Calculations on a regular Si–O bond near the a-SiO2/β-Ga2O3(-201) interface (1.7 Å into the amorphous SiO2 from interface 1, total charge 0, reaction: Si-O + a free H atom → Si• + H-O) with r²SCAN+rVV10 (remark: one path at one site in one model; the bonds that change differ from those named; an end point may not be fully relaxed; the path dips below its start; the reactants have a lower arrangement; not checked against measurements) yield an energy of the initial state relative to the neutral site alone and a free H atom of 0.13 eV.
With DFT-r2SCAN, we obtain for an oxygen vacancy close to the interface between SiO2 and the polar faces of 4H-SiC (model 4) (5.1 Å into the amorphous SiO2 from interface 1, the Si face, (0001), of 4H-SiC against SiO2, total charge 0, reaction: Si-Si + a free H atom → Si• + H-Si, or a bridge of H) (remark: one path at one site in one model; may include a change elsewhere in the stack; the start is hardly a minimum; not checked against measurements) an energy of the initial state relative to the neutral site alone and a free H atom of -0.05 eV.